Computed values

| Crystal | Space group | Case | Method | Remark | Isotropic ⁹¹Zr hyperfine coupling a [MHz] |
|---|---|---|---|---|---|
| HfZrO4 | Pc | N on O's site next to Si on Hf's site, polar orthorhombic phase, Hf and Zr in alternate (001) planes, charge +2, spin 1/2, on the O site with 2 Hf and 2 Zr at a mean 2.19 Å, about C1 symmetry, nucleus: Zr with 6 O at 2.00 to 2.17 Å and 1 N at 2.39 Å, 2.39 Å from the atom with the most spin | PBEsol on HSE06 geometries | the isotropic part is numerically unsure by about 3 MHz; the isotropic part lacks core polarization | 4.93 |
| m-zirconium oxide | - | Zr-site Sc, charge +1, spin 1, about C1 symmetry, nucleus: Zr with 7 O at 2.06 to 2.25 Å, 2.19 Å from the atom with the most spin | HSE06 | a lower, rearranged state exists; the isotropic part is numerically unsure by about 3 MHz; the isotropic part lacks core polarization | 5.34 |